DFT results

When Sr3Ru4Sn4 (space group I-43m) is calculated with DFT (r2SCAN), the interband ε2 at 0.5 eV is 68, the interband ε2 at 0.75 eV is 28, the interband ε2 at 1 eV is 28, the interband ε2 at 1.25 eV is 21, the interband ε2 at 1.5 eV is 15 and the interband ε2 at 2 eV is 11.

We ran DFT (r2SCAN) on the copper indium germanide Cu5InGe (space group P4/mmm, #123) and found that its interband ε2 at 3 eV is 8.2 and its interband ε2 at 5 eV is 6.3.